ordered Ge1.5Si1.5N4 (space group #9), +1.5% biaxial strain parallel to (001), zero out-of-plane strain by PBE → strain energy 7.362 meV/atom, mean in-plane stress (negative in compression) 6.529 GPa
Sc3InGa2N6 (space group #156), -3.6% biaxial strain parallel to (0001), zero out-of-plane strain by PBEsol → total (electronic + ionic) dielectric constant 34.0
HfSiC2 (space group #186) by PBE → minimum optical phonon frequency ω_min at the Γ point (imaginary modes negative) 47.25 cm⁻¹
cotunnite (PbCl2) (space group Pnma), +3.6% biaxial strain in the (010) plane, other dimensions held by PET-OMat-S (machine-learned potential) → strain energy 5.307 meV/atom, mean in-plane stress (negative in compression) 0.708 GPa
CdPb3Cu2O6 (space group #99), in the CdSn3Cu2O6 lattice by rev-vdW-DF2 → mean nearest-neighbour distance 2.128 angstrom, average of the 4 shortest interatomic distances from the Pb site 2.335 angstrom
InGaAlN3 (space group #156), uniaxially strained by +1.2% along [11-20] by PBEsol → mean strain normal to the load axis -0.315 %
TiVO4 (space group #65) by LDA (remark: doubtful: the average over energy may be far from the value at the Fermi level itself, and can even change the other way) → density of states N(E) averaged over approximately E_F ± 0.2 eV 0.499 states/eV per atom
elemental selenium (space group #221) by MACE-MPA-0 (machine-learned potential) → VRH shear modulus G 14.36 GPa, polycrystalline Young's modulus (Hill) 40.26 GPa, elastic stiffness c11 96.56 GPa, elastic stiffness c12 53.73 GPa, elastic stiffness c44 10.94 GPa, Poisson's ratio (Voigt–Reuss–Hill average) 0.401; vs experiment: Se (P3121): shear modulus = 9 GPa; Se (amorphous): Young's modulus = 9.62 GPa, Poisson's ratio = 0.33